{"compound": "a-InGaO (In:Ga = 2:1)", "system": "O atom (bonded to 3 In and 1 Ga at 1.86 to 2.32 Å), pristine, quenched model 7", "method": "HSE06 on r2SCAN geometries", "remark": "such values missed their lab check; a learned potential made the glass", "nuclear quadrupole coupling constant C_Q of ¹⁷O [MHz]": 3.23}
{"compound": "amorphous In-Zn oxide (In:Zn = 1:3)", "system": "O atom (bonded to 4 Zn; 3.33 Å from the defect) at an O vacancy holding one H (charge -1; as H on metal; the missing O was bonded to 3 In and 1 Zn; nearest metals Zn at 1.8 Å, In at 1.9 Å, Zn at 2.0 Å, In at 2.8 Å and In at 3.7 Å)", "method": "r²SCAN", "remark": "such values missed their lab check; a learned potential made the glass; it may ionize in a larger cell; metals trap two of the electrons, and in HSE06 such forms are almost never as stable as charge +1; includes a lasting rearrangement of the glass", "nuclear quadrupole coupling constant C_Q of ¹⁷O [MHz]": -2.10, "electric-field-gradient (EFG) asymmetry η": 0.69}
{"compound": "a-GaZnO (Ga:Zn = 1:1)", "system": "O atom (bonded to 2 Ga and 2 Zn at 1.88 to 2.26 Å), pristine, quenched model 5", "method": "HSE06 on r2SCAN geometries", "remark": "such values missed their lab check; a learned potential made the glass", "nuclear quadrupole coupling constant C_Q of ¹⁷O [MHz]": 4.31}
{"compound": "a-InZnO (In:Zn = 2:1)", "system": "O atom (bonded to 2 In and 2 Zn at 1.91 to 2.26 Å), pristine, quenched model 3", "method": "r²SCAN", "remark": "such values missed their lab check; a learned potential made the glass", "nuclear quadrupole coupling constant C_Q of ¹⁷O [MHz]": 2.06, "electric-field-gradient (EFG) asymmetry η": 0.32}
{"compound": "glassy In2O3", "system": "O atom (bonded to 3 In; 2.99 Å from the defect) at interstitial H (charge -1; as H on metal; nearest metals In at 1.7 Å, In at 3.1 Å, In at 3.1 Å, In at 3.2 Å and In at 3.5 Å)", "method": "LAK on r2SCAN geometries", "remark": "such values missed their lab check; a learned potential made the glass; usually not the lowest form at this charge; includes a lasting rearrangement of the glass", "nuclear quadrupole coupling constant C_Q of ¹⁷O [MHz]": 5.31}
{"compound": "amorphous 2:3:1 indium-gallium-zinc oxide", "system": "O atom (bonded to 2 In and 2 Ga; to 1 In and 2 Ga without the defect; 2.95 Å from the defect) at an O vacancy holding one H (charge -1; as H on metal; the missing O was bonded to 3 In; nearest metals In at 1.8 Å, In at 2.3 Å, In at 2.5 Å, Zn at 2.9 Å and Ga at 3.0 Å)", "method": "HSE06 on r2SCAN geometries", "remark": "such values missed their lab check; a learned potential made the glass; metals trap two of the electrons, and in HSE06 such forms are almost never as stable as charge +1", "nuclear quadrupole coupling constant C_Q of ¹⁷O [MHz]": -3.41}
{"compound": "a-InZnO (In:Zn = 1:5)", "system": "O atom (bonded to 1 In and 3 Zn; 3.66 Å from the defect) at an O vacancy with one H 3.5 Å away (charge -1; as H on metal; the missing O was bonded to 1 In and 3 Zn; the metals nearest to the vacant site are In at 1.6 Å, Zn at 1.9 Å, Zn at 2.6 Å, Zn at 2.6 Å and Zn at 3.0 Å)", "method": "r²SCAN", "remark": "such values missed their lab check; a learned potential made the glass; metals trap two of the electrons, and in HSE06 such forms are almost never as stable as charge +1; includes a lasting rearrangement of the glass", "nuclear quadrupole coupling constant C_Q of ¹⁷O [MHz]": 3.21, "electric-field-gradient (EFG) asymmetry η": 0.24}
{"compound": "a-GaZnO (Ga:Zn = 5:1)", "system": "O atom (bonded to 2 Ga and 1 Zn; 3.78 Å from the defect) at interstitial H (charge -1; as a hydroxyl; nearest metals Ga at 2.5 Å, Ga at 2.5 Å, Ga at 2.5 Å, Zn at 2.6 Å and Ga at 3.2 Å)", "method": "HSE06 on r2SCAN geometries", "remark": "such values missed their lab check; a learned potential made the glass; metals trap two of the electrons; the sign means little, as η is near 1", "nuclear quadrupole coupling constant C_Q of ¹⁷O [MHz]": -4.57}
{"compound": "a-InGaO (In:Ga = 3:1)", "system": "O atom (bonded to 3 In and 1 Ga; 3.52 Å from the defect) at interstitial H (charge +1; as a hydroxyl; nearest metals In at 2.4 Å, In at 2.4 Å, In at 2.8 Å, In at 2.9 Å and In at 2.9 Å)", "method": "HSE06 on r2SCAN geometries", "remark": "such values missed their lab check; a learned potential made the glass", "nuclear quadrupole coupling constant C_Q of ¹⁷O [MHz]": 2.98}
{"compound": "amorphous In-Ga-Zn oxide (In:Ga:Zn = 1:4:1)", "system": "O atom (bonded to 1 In and 2 Ga at 1.86 to 2.12 Å), defect-free, quenched sample 8", "method": "HSE06 on r2SCAN geometries", "remark": "such values missed their lab check; a learned potential made the glass", "nuclear quadrupole coupling constant C_Q of ¹⁷O [MHz]": 6.56}
{"compound": "a-GaZnO (Ga:Zn = 2:1)", "system": "O atom (bonded to 3 Ga; to 2 Ga and 1 Zn without the defect; 3.03 Å from the defect) at an O vacancy (charge +2; the missing O was bonded to 2 Ga and 1 Zn; nearest metals Ga at 1.9 Å, Ga at 2.2 Å, Zn at 2.5 Å, Ga at 3.4 Å and Ga at 3.5 Å)", "method": "r²SCAN", "remark": "such values missed their lab check; a learned potential made the glass", "nuclear quadrupole coupling constant C_Q of ¹⁷O [MHz]": 5.03, "electric-field-gradient (EFG) asymmetry η": 0.26}
{"compound": "amorphous 3:1:2 indium-gallium-zinc oxide", "system": "O atom (bonded to 2 In, 1 Ga and 1 Zn; 2.76 Å from the defect) at an O vacancy with one H 2.8 Å away (charge -1; as H on metal; the missing O was bonded to 1 In, 1 Ga and 2 Zn; the metals nearest to the vacant site are Ga at 1.5 Å, In at 1.8 Å, Zn at 2.7 Å, Zn at 2.9 Å and Zn at 3.0 Å)", "method": "HSE06 on r2SCAN geometries", "remark": "such values missed their lab check; a learned potential made the glass; it may ionize in a larger cell; metals trap two of the electrons, and in HSE06 such forms are almost never as stable as charge +1", "nuclear quadrupole coupling constant C_Q of ¹⁷O [MHz]": 3.26}
{"compound": "a-InGaO (In:Ga = 1:2)", "system": "O atom (neighbours In at 1.99 Å (which has 4 O), In at 2.02 Å (5 O), Ga at 2.05 Å (5 O); 2.85 Å from the defect) at an O vacancy (charge +2; the missing O was bonded to 1 In and 2 Ga; nearest metals Ga at 2.4 Å, In at 2.5 Å, Ga at 2.5 Å, In at 3.1 Å and Ga at 3.6 Å)", "method": "HSE06 on r2SCAN geometries", "remark": "such values missed their lab check; a learned potential made the glass; includes a lasting rearrangement of the glass", "nuclear quadrupole coupling constant C_Q of ¹⁷O [MHz]": 5.54, "electric-field-gradient (EFG) asymmetry η": 0.62}
{"compound": "a-InGaO (In:Ga = 1:5)", "system": "O atom (bonded to 1 In and 2 Ga; 3.97 Å from the defect) at interstitial H (charge -1; as H on metal; nearest metals Ga at 1.7 Å, In at 1.8 Å, Ga at 2.3 Å, In at 2.8 Å and Ga at 3.6 Å)", "method": "LAK on r2SCAN geometries", "remark": "such values missed their lab check; a learned potential made the glass; usually not the lowest form at this charge", "nuclear quadrupole coupling constant C_Q of ¹⁷O [MHz]": 5.40}
{"compound": "a-InZnO (In:Zn = 1:2)", "system": "O atom (bonded to 3 In and 1 Zn; 3.21 Å from the defect) at an O vacancy with two H 4.1 and 4.2 Å away (charge 0; as two H on metals; the missing O was bonded to 4 In; the metals nearest to the vacant site are In at 2.3 Å, In at 2.6 Å, In at 2.6 Å, In at 2.8 Å and Zn at 3.0 Å)", "method": "r²SCAN", "remark": "such values missed their lab check; a learned potential made the glass", "nuclear quadrupole coupling constant C_Q of ¹⁷O [MHz]": 2.57, "electric-field-gradient (EFG) asymmetry η": 0.05}
{"compound": "a-InGaZnO4 (cooling rate 3 K/ps)", "system": "O atom (bonded to 2 In and 2 Zn; 3.62 Å from the defect) at an O vacancy with one H 4.4 Å away (charge +1; as H on metal; the missing O was bonded to 2 Ga and 1 Zn; the metals nearest to the vacant site are Ga at 1.8 Å, Ga at 2.0 Å, Zn at 2.7 Å, Zn at 2.9 Å and Zn at 3.2 Å)", "method": "HSE06 on r2SCAN geometries", "remark": "such values missed their lab check; a learned potential made the glass", "nuclear quadrupole coupling constant C_Q of ¹⁷O [MHz]": -1.56}